* V_Ga near the interface of Al2SiO5 with the (0001) face of GaN, 1.5 Å into the GaN from interface 2, the N face, (000-1), of GaN against Al2SiO5, at a site bonded to 4 N: HSE06 hybrid DFT (remark: one site in one model; this method missed its lab check) transition level above valence band of GaN (-1/-2) 2.04 eV, transition level below conduction band of GaN (-1/-2) 1.17 eV, transition level above valence band of amorphous Al2SiO5 (-1/-2) 2.99 eV, transition level below conduction band of amorphous Al2SiO5 (-1/-2) 2.73 eV